{"compound": "tetragonal VCo2Si", "space_group": "P4/mmm, No. 123", "method": "r²SCAN", "L* value": 79, "a* (CIELAB colour)": -2, "color parameter b*": -2, "C*ab": 3}
{"compound": "orthorhombic Ga9Pt2Ca3", "space_group": "Immm, No. 71", "method": "r²SCAN", "L* value": 81, "a* (CIELAB colour)": 0.00, "color parameter b*": 3, "C*ab": 3}
{"compound": "orthorhombic Ag2Mg", "space_group": "Cmcm, No. 63", "method": "r²SCAN", "L* value": 91, "a* (CIELAB colour)": 3, "color parameter b*": 11, "C*ab": 12}
{"compound": "tetragonal NiCu2Si", "space_group": "I-4m2, No. 119", "method": "r²SCAN", "L* value": 76, "a* (CIELAB colour)": 3, "color parameter b*": -2, "C*ab": 3}